Vacancy-assisted Mg migration in iridium monosilicide [Pnma, #62] (on Si's site, paired with a vacancy of Si, axes b < a < c) was studied in r2SCAN (remark: not checked against measurements; an upper bound; activation energies built on it missed their lab check), where its activation energy for migration in the [010] direction equals 1.29 eV, its upper bound on the migration barrier for three-dimensional diffusion equals 2.04 eV and its E_saddle,max (solute hops) − E_min (solute–vacancy pair) equals 0.31 eV.